First-principles data

| formula | symmetry | system | functional | remark | result | experiment |
|---|---|---|---|---|---|---|
| CrMoF6 | P21/c | - | r2SCAN meta-GGA | - | weak magnetisation μ0M 48.8 mT | - |
| Cs3Fe2O3F3 | Cm | - | r²SCAN+U | - | magnetic moment per atom 0.00 μB per atom | - |
| Pb2OI2 | Ibam | - | HSE06 hybrid DFT | - | calculated band gap Eg 2.79 eV | - |
| Y2H3 | R-3m | - | DFT (PBE) | - | magnetic moment per atom 0.00 μB per atom | - |
| LiPtAs | Cmcm | - | r2SCAN meta-GGA | - | formation enthalpy -0.61 eV per atom | - |
| rhombohedral BaTiO3 | R3m | no spin | r2SCAN meta-GGA | - | density 5.94 g/cc; atomisation energy per atom 6.46 eV per atom | BaTiO3 (phase not stated): density = 5.9 g/cm³ (described as isotropic) |
| Na2ZnGeO4 | I-4 | - | r²SCAN+rVV10 | - | energy relative to competing phases 6 meV per atom | - |
| K2NaFeF6 | Fm-3m | - | constrained RPA (on PBEsol's bands without spin) | - | U_cRPA (frontier d bands) 6.5 eV; intra-atomic exchange parameter J_cRPA for the frontier d states 0.53 eV; U/W (cRPA, frontier d bands) 3.99; ratio (cost of electron transfer between two ions)/(orbital broadening by hopping) 31.25 | - |
| SrFe2Si2 | I4/mmm | - | r2SCAN meta-GGA | - | B0 56 GPa | - |
| CaZnO2 | I4_1/amd | - | HSE06 hybrid DFT | - | magnetic moment per atom 0.00 μB per atom | - |
| Pd2I5Br | Cc | - | r²SCAN+rVV10 | - | magnetic moment per atom 0.00 μB per atom | - |
| Co3Ni | Pmmn | - | r2SCAN meta-GGA | - | formation enthalpy -0.01 eV per atom | - |
| LaCuO3 | R-3c | start: r²SCAN | spin-polarised G₀W₀@r²SCAN | - | r²SCAN-based G₀W₀ offset of the lowest unoccupied d level above the conduction band edge 0.00 eV | - |
| Rb2NaNiF6 | I4/mmm | - | r²SCAN+U | the magnetic order is undecided | magnetic moment per atom 0.10 μB per atom | - |
| NaZn4As3 | R-3m | - | DFT (PBE) | - | calculated band gap Eg 0.00 eV | - |
| CdMn2O4 | I4_1/a | - | r2SCAN meta-GGA | - | volume 11.8 Å³ per atom | - |